Calculated properties

r2SCAN gives tetragonal W2Co3Al in P4/mmm, #123 (on the lattice of Ti2Co3Al) a mean nearest-neighbor separation of 2.535 Å and a W-site bond length averaged over the 14 nearest neighbours of 2.727 Å. PBEsol predicts that monoclinic Pd2CuSn4 in C2/m, #12 has a DOS near E_F (about ±0.2 eV) of 0.328 states/eV per atom. PET-OMat-S (machine-learned potential) gives monoclinic Pd5Ag in C2/m, #12 (-1% biaxial strain in the (001) plane) a strain-induced change in total energy of 2.716 meV atom⁻¹ and an average in-plane normal stress (+ tensile, − compressive) of -2.793 GPa. PBEsol+DMFT predicts that orthorhombic RuCrSb2 in Pmc21, #26 has a highest long-lived on-site d-electron moment in the paramagnetic (PM) phase of 3.020 μB and a largest instantaneous d-shell moment m_inst of 3.355 μB.